Calculated properties

* LiMg7 (P-6m2, No. 187), Cu_Mg (site 3 of 3), +0.5% biaxial strain in the (0001) plane, 1/21 doping: r2SCAN meta-GGA density of states within about 0.4 eV of the Fermi level 0.337 states/eV per atom
* tantalum nitride (P-62m, No. 189), neutral v_Ta (6-fold site), 36 atoms/cell: r²SCAN+rVV10 density of states within about 0.4 eV of the Fermi level 0.185 states/eV per atom
* Ru2CoSn (Fm-3m, No. 225), neutral Co_Sn, 32 atoms/cell: rSCAN density of states within about 0.4 eV of the Fermi level 0.825 states/eV per atom, spin polarisation near the Fermi level -36.09 %, net spin moment of the cell 33.56 μB, largest spin moment on one atom 2.293 μB
* Ga3N2As (P3m1), O substituting for N (site 1 of 2), 1 in 8: r2SCAN meta-GGA density of states within about 0.4 eV of the Fermi level 0.138 states/eV per atom
* HfSSe (P-6m2, No. 187), neutral v_S, 24 atoms/cell: SCAN density of states within about 0.4 eV of the Fermi level 0.126 states/eV per atom
* Zr3CN2 (P-1, No. 2), Si_C, 1 out of 4: DFT (PBEsol) density of states within about 0.4 eV of the Fermi level 0.300 states/eV per atom
* ditungsten boride (I4/mcm, No. 140), C_B, 25% C doping: DFT (PBEsol) density of states within about 0.4 eV of the Fermi level 0.556 states/eV per atom
* TaSeTe (P-6m2, No. 187): DFT-LDA (remark: doubtful) density of states within about 0.4 eV of the Fermi level 0.779 states/eV per atom
* WVO4 (P-6m2), As substituting for O (next to 3 W), 1 in 16: r2SCAN meta-GGA density of states within about 0.4 eV of the Fermi level 0.283 states/eV per atom, spin polarisation near the Fermi level -24.36 %, net spin moment of the cell 2.749 μB, largest spin moment on one atom 0.620 μB
* TaMoSe4, freestanding sheet: PBEsol+SOC (remark: doubtful) density of states within about 0.4 eV of the Fermi level 0.508 states/eV per atom
* Hf2CN (R-3m), neutral N vacancy, 28-atom cell: rev-vdW-DF2 density of states within about 0.4 eV of the Fermi level 0.216 states/eV per atom
* ZrTiSi4 (Amm2), neutral Si vacancy (site 1 of 4), 30-atom cell: DFT (PBEsol) density of states within about 0.4 eV of the Fermi level 0.294 states/eV per atom
* ordered Hf0.5Zr0.5N (P4/mmm, No. 123), neutral v_Hf, biaxially strained by -0.8% in the (001) plane, cell of 32 atoms: SCAN density of states within about 0.4 eV of the Fermi level 0.278 states/eV per atom
* CoWP (Pnma): r2SCAN meta-GGA density of states within about 0.4 eV of the Fermi level 0.552 states/eV per atom
* beryllium (P6_3/mmc, No. 194), neutral N_i, 36 atoms/cell: SCAN density of states within about 0.4 eV of the Fermi level 0.091 states/eV per atom
* TlIn3SbBi3 (Amm2, No. 38), Zn_In (4-fold site), 8.33% Zn doping: DFT (PBE) density of states within about 0.4 eV of the Fermi level 0.435 states/eV per atom